## HfTi2Ir2PdZnIn2 [Amm2]
DFT-r2SCAN results
average bond length from Hf to its 13 closest atoms: 2.984 Å